Relaxed structures from a DFT study of these cases:
- a bilayer of GaSe-type In2SeTe (Te-In-In-Se from the bottom) on GaSe-type In2SeTe (Se-In-In-Te from the bottom) in AbbA BccB stacking; sites lettered from the bottom, anions in capitals
- a bilayer of GaSe-type In2SeTe (Te-In-In-Se from the bottom) on GaSe-type In2SeTe (Se-In-In-Te from the bottom) midway between AbbA BccB and AbbA CaaC stacking; sites lettered from the bottom, anions in capitals
- a bilayer of GaSe-type In2SeTe (Te-In-In-Se from the bottom) on GaSe-type In2SeTe (Se-In-In-Te from the bottom) in AbbA AbbA stacking; sites lettered from the bottom, anions in capitals
- a bilayer of GaSe-type In2SeTe (Te-In-In-Se from the bottom) on GaSe-type In2SeTe (Se-In-In-Te from the bottom) sliding from AbbA BccB to AbbA CaaC stacking; sites lettered from the bottom, anions in capitals
- a bilayer of GaSe-type In2SeTe (Te-In-In-Se from the bottom) on GaSe-type In2SeTe (Se-In-In-Te from the bottom) with its upper layer shifted 1/6 of the cell's long diagonal from AbbA AbbA stacking; sites lettered from the bottom, anions in capitals
- a bilayer of GaSe-type In2SeTe (Te-In-In-Se from the bottom) on GaSe-type In2SeTe (Se-In-In-Te from the bottom) with its upper layer shifted 5/12 of the cell's long diagonal from AbbA AbbA stacking; sites lettered from the bottom, anions in capitals

They can include metastable forms, forms that only their symmetry keeps from distorting, and reference structures, such as a clean host or a free molecule. Many lattices were held, and may come from another functional.

A free-standing sheet (4 In, 2 Se and 2 Te atoms), relaxed in r2SCAN+rVV10:
8
Lattice="3.5976 -2.0771 0 3.5976 2.0771 0 0 0 29" pbc="T T F"
Se 0 0 6.941
In 2.398 0 8.139
In 2.398 0 10.923
Te 0 0 12.393
Te 0 0 16.607
In 2.398 0 18.077
In 2.398 0 20.861
Se 0 0 22.059

A free-standing sheet (4 In, 2 Se and 2 Te atoms), relaxed in r2SCAN+rVV10 with the layers' lateral shift held:
8
Lattice="3.5976 -2.0771 0 3.5976 2.0771 0 0 0 29" pbc="T T F"
Se 0.025 0 7.11
In 2.424 0 8.308
In 2.376 0 11.093
Te 7.168 0 12.563
Te 1.225 0 16.437
In 3.617 0 17.907
In 3.575 0 20.692
Se 1.177 0 21.89

A free-standing sheet (4 In, 2 Se and 2 Te atoms), relaxed in r2SCAN+rVV10:
8
Lattice="3.5976 -2.0771 0 3.5976 2.0771 0 0 0 29" pbc="T T F"
Se 0 0 7.334
In 2.398 0 8.531
In 2.398 0 11.316
Te 0 0 12.786
Te 2.398 0 16.215
In 4.797 0 17.684
In 4.797 0 20.469
Se 2.398 0 21.666

A free-standing sheet (4 In, 2 Se and 2 Te atoms), relaxed in r2SCAN+rVV10 with the layers' lateral shift held:
8
Lattice="3.5976 -2.0771 0 3.5976 2.0771 0 0 0 29" pbc="T T F"
Se 7.181 0 7.293
In 2.384 0 8.49
In 2.412 0 11.275
Te 0.015 0 12.745
Te 2.988 0 16.255
In 5.39 0 17.724
In 5.405 0 20.51
Se 3.006 0 21.707

A free-standing sheet (4 In, 2 Se and 2 Te atoms), relaxed in r2SCAN+rVV10 with the layers' lateral shift held:
8
Lattice="3.5976 -2.0771 0 3.5976 2.0771 0 0 0 29" pbc="T T F"
Se 7.191 0 7.26
In 2.394 0 8.458
In 2.404 0 11.243
Te 0.003 0 12.713
Te 3.601 0 16.287
In 6.002 0 17.757
In 5.991 0 20.542
Se 3.593 0 21.74

A free-standing sheet (4 In, 2 Se and 2 Te atoms), relaxed in rev-vdW-DF2:
8
Lattice="3.6227 -2.0915 0 3.6227 2.0915 0 0 0 29" pbc="T T F"
Se 0 0 6.941
In 2.415 0 8.159
In 2.415 0 10.962
Te 0 0 12.449
Te 0 0 16.551
In 2.415 0 18.038
In 2.415 0 20.841
Se 0 0 22.059

A free-standing sheet (4 In, 2 Se and 2 Te atoms), relaxed in rev-vdW-DF2 with the layers' lateral shift held:
8
Lattice="3.6227 -2.0915 0 3.6227 2.0915 0 0 0 29" pbc="T T F"
Se 0.03 0 7.111
In 2.446 0 8.329
In 2.388 0 11.132
Te 7.212 0 12.62
Te 1.238 0 16.38
In 3.646 0 17.868
In 3.596 0 20.671
Se 1.181 0 21.889

A free-standing sheet (4 In, 2 Se and 2 Te atoms), relaxed in rev-vdW-DF2:
8
Lattice="3.6227 -2.0915 0 3.6227 2.0915 0 0 0 29" pbc="T T F"
Se 0 0 7.348
In 2.415 0 8.565
In 2.415 0 11.369
Te 0 0 12.859
Te 2.415 0 16.143
In 4.83 0 17.63
In 4.83 0 20.434
Se 2.415 0 21.651

A free-standing sheet (4 In, 2 Se and 2 Te atoms), relaxed in rev-vdW-DF2 with the layers' lateral shift held:
8
Lattice="3.6227 -2.0915 0 3.6227 2.0915 0 0 0 29" pbc="T T F"
Se 7.226 0 7.319
In 2.395 0 8.535
In 2.434 0 11.339
Te 0.02 0 12.827
Te 3.005 0 16.174
In 5.426 0 17.661
In 5.445 0 20.464
Se 3.029 0 21.681

A free-standing sheet (4 In, 2 Se and 2 Te atoms), relaxed in rev-vdW-DF2 with the layers' lateral shift held:
8
Lattice="3.6227 -2.0915 0 3.6227 2.0915 0 0 0 29" pbc="T T F"
Se 7.239 0 7.272
In 2.408 0 8.489
In 2.423 0 11.293
Te 0.006 0 12.781
Te 3.628 0 16.219
In 6.046 0 17.707
In 6.031 0 20.511
Se 3.616 0 21.728

A free-standing sheet (4 In, 2 Se and 2 Te atoms), relaxed in optB86b-vdW:
8
Lattice="3.6107 -2.0846 0 3.6107 2.0846 0 0 0 29" pbc="T T F"
Se 0 0 6.945
In 2.407 0 8.169
In 2.407 0 10.965
Te 0 0 12.458
Te 0 0 16.542
In 2.407 0 18.035
In 2.407 0 20.831
Se 0 0 22.055

A free-standing sheet (4 In, 2 Se and 2 Te atoms), relaxed in optB86b-vdW with the layers' lateral shift held:
8
Lattice="3.6107 -2.0846 0 3.6107 2.0846 0 0 0 29" pbc="T T F"
Se 0.032 0 7.113
In 2.44 0 8.337
In 2.377 0 11.134
Te 7.186 0 12.626
Te 1.236 0 16.374
In 3.636 0 17.866
In 3.582 0 20.663
Se 1.175 0 21.887

A free-standing sheet (4 In, 2 Se and 2 Te atoms), relaxed in optB86b-vdW:
8
Lattice="3.6107 -2.0846 0 3.6107 2.0846 0 0 0 29" pbc="T T F"
Se 0 0 7.348
In 2.407 0 8.571
In 2.407 0 11.368
Te 0 0 12.863
Te 2.407 0 16.139
In 4.814 0 17.631
In 4.814 0 20.429
Se 2.407 0 21.652

A free-standing sheet (4 In, 2 Se and 2 Te atoms), relaxed in optB86b-vdW with the layers' lateral shift held:
8
Lattice="3.6107 -2.0846 0 3.6107 2.0846 0 0 0 29" pbc="T T F"
Se 7.202 0 7.315
In 2.386 0 8.537
In 2.427 0 11.334
Te 0.021 0 12.828
Te 2.995 0 16.173
In 5.408 0 17.665
In 5.427 0 20.462
Se 3.019 0 21.685

A free-standing sheet (4 In, 2 Se and 2 Te atoms), relaxed in optB86b-vdW with the layers' lateral shift held:
8
Lattice="3.6107 -2.0846 0 3.6107 2.0846 0 0 0 29" pbc="T T F"
Se 7.215 0 7.27
In 2.4 0 8.493
In 2.415 0 11.291
Te 0.005 0 12.784
Te 3.616 0 16.216
In 6.026 0 17.709
In 6.011 0 20.507
Se 3.604 0 21.73

A free-standing sheet (4 In, 2 Se and 2 Te atoms), relaxed in LDA:
8
Lattice="3.5477 -2.0483 0 3.5477 2.0483 0 0 0 28" pbc="T T F"
Se 0 0 6.585
In 2.365 0 7.784
In 2.365 0 10.523
Te 0 0 11.989
Te 0 0 16.011
In 2.365 0 17.477
In 2.365 0 20.216
Se 0 0 21.415

A free-standing sheet (4 In, 2 Se and 2 Te atoms), relaxed in LDA with the layers' lateral shift held:
8
Lattice="3.5477 -2.0483 0 3.5477 2.0483 0 0 0 28" pbc="T T F"
Se 0.021 0 6.756
In 2.386 0 7.955
In 2.346 0 10.694
Te 7.072 0 12.162
Te 1.203 0 15.838
In 3.562 0 17.306
In 3.53 0 20.045
Se 1.165 0 21.244

A free-standing sheet (4 In, 2 Se and 2 Te atoms), relaxed in LDA:
8
Lattice="3.5477 -2.0483 0 3.5477 2.0483 0 0 0 28" pbc="T T F"
Se 0 0 7.023
In 2.365 0 8.22
In 2.365 0 10.961
Te 0 0 12.433
Te 2.365 0 15.569
In 4.73 0 17.038
In 4.73 0 19.779
Se 2.365 0 20.977

A free-standing sheet (4 In, 2 Se and 2 Te atoms), relaxed in LDA with the layers' lateral shift held:
8
Lattice="3.5477 -2.0483 0 3.5477 2.0483 0 0 0 28" pbc="T T F"
Se 7.078 0 6.985
In 2.347 0 8.183
In 2.382 0 10.923
Te 0.018 0 12.394
Te 2.946 0 15.608
In 5.316 0 17.076
In 5.329 0 19.816
Se 2.965 0 21.015

A free-standing sheet (4 In, 2 Se and 2 Te atoms), relaxed in LDA with the layers' lateral shift held:
8
Lattice="3.5477 -2.0483 0 3.5477 2.0483 0 0 0 28" pbc="T T F"
Se 7.09 0 6.935
In 2.359 0 8.133
In 2.372 0 10.874
Te 0.005 0 12.344
Te 3.553 0 15.656
In 5.92 0 17.126
In 5.907 0 19.867
Se 3.542 0 21.065

A free-standing sheet (4 In, 2 Se and 2 Te atoms), relaxed in r2SCAN+rVV10 with the layers' lateral shift held:
8
Lattice="3.5976 -2.0771 0 3.5976 2.0771 0 0 0 29" pbc="T T F"
Se 3.595 2.052 7.198
In 2.395 -0.026 8.396
In 2.402 0.023 11.181
Te 3.6 -2.048 12.651
Te 3.6 0.49 16.349
In 6 0.496 17.819
In 5.993 0.546 20.604
Se 3.595 0.545 21.802
